Computed values

Formula	Space group	Method	Shear modulus [GPa]	Young's modulus [GPa]
Mn2Hf	P63/mmc	DFT-r2SCAN	91	205